ZnWO4 (P2/c) was studied in DFT (r2SCAN), where its mean Bader basin volume (Zn) equals 8.7 Å³, its mean Bader basin volume (W) equals 8.9 Å³ and its mean Bader basin volume (O) equals 12.0 Å³. Within r2SCAN+rVV10, monoclinic CaBiCuSe3 (No. 11) is found to have a mean Bader basin volume (Ca) of 14.3 Å³, a mean Bader basin volume (Bi) of 22.5 Å³, a mean Bader basin volume (Cu) of 13.8 Å³ and a mean Bader basin volume (Se) of 32.4 Å³. rhombohedral Y4C2Te (No. 166) was studied in r2SCAN+rVV10, where its mean Bader basin volume (Y) equals 20.2 Å³, its mean Bader basin volume (C) equals 22.5 Å³ and its mean Bader basin volume (Te) equals 34.4 Å³. Within DFT (r2SCAN), monoclinic Lu2Ti2O7 (No. 4) is found to have a mean Bader basin volume (Lu) of 11.6 Å³, a mean Bader basin volume (Ti) of 6.9 Å³ and a mean Bader basin volume (O) of 12.5 Å³.